| Crystal | Space group | Case | Theory | Remark | Electron effective mass m* [mₑ] |
|---|---|---|---|---|---|
| CsCdAs3O6 | R3 | - | DFT-r2SCAN | - | 0.90 |
| SrCu2Se2 | C2/c | - | DFT-PBEsol | - | 0.36 |
| HP1-silicon(IV) sulfide | P2_1/c | -3.6% uniaxial strain along [001] | rev-vdW-DF2 | - | 0.60 |
| GaAl6NAs6 | Cm | -2.4% uniaxial strain along [100] | DFT-PBEsol | - | 0.11 |
| NaSrCoH6 | F-43m | - | vdW-DF-C09 | - | 0.70 |
| CsBi2NbSe6 | C2/m | - | DFT-PBEsol | doubtful | 0.86 |
| LiAgCrO4 | I-4 | - | DFT-PBEsol | - | 1.68 |
| Ca3Al2S5Se | R3 | - | AK13 | - | 1.02 |
| SrMoS4 | I41/amd | - | DFT-HSE06 | - | 0.59 |
| C14H6Mn2O6 | P-1 | at 6 GPa | r²SCAN+rVV10 | doubtful | 4.98 |
| Sc2Zr2O7 | Fd-3m | - | DFT-PBEsol | - | 0.65 |
| Rb2TaSBr5 | I4mm | on the lattice of Cs2TaSBr5 | DFT-PBEsol | doubtful | 1.22 |